Compound	Space group	Method	Hyperbolic window width [eV]	⟨ε$_2$^inter⟩ (800–2500 nm)
monoclinic Mg$_2$Ag$_3$Ga$_4$	C2/m	r2SCAN	0.00	64
D023 MnPd$_3$	I4/mmm	r2SCAN	0.00	49
hexagonal PdCu$_3$Ga$_3$	P6$_3$/m	r2SCAN	0.00	32
tetragonal Cu$_2$AuAl	P4/mmm	r2SCAN	0.00	8.3
trigonal TaNb$_3$Zn$_8$	P3m1	r2SCAN	0.00	46
tetragonal LaRh$_2$SnGe	P4/nmm	r2SCAN	0.00	34
tetragonal Sc$_5$Ag	P4/mmm	r2SCAN	0.00	27
tetragonal Sr$_2$MgCu$_4$Ga$_3$	P$\bar{4}$m2	r2SCAN	0.00	35
tetragonal BaNi$_8$P$_4$	I4/m	r2SCAN	0.00	39
Mg2Pd2Ga	C2/c	r2SCAN	0.00	45
orthorhombic Ca$_8$Zn$_2$Al	Immm	r2SCAN	0.00	36
tetragonal Ba$_2$SrCaAg	P4/mmm	r2SCAN	0.00	28
tetragonal LaMgPd$_2$Al	P4/nmm	r2SCAN	0.00	36
orthorhombic Bi$_2$ZrF$_{11}$	Ibam	r2SCAN	0.54	2.6
tetragonal La$_2$Pt$_4$Ge$_3$Si	P$\bar{4}$m2	r2SCAN	0.00	31
hexagonal AuCd$_3$	P6$_3$cm	r2SCAN	0.00	29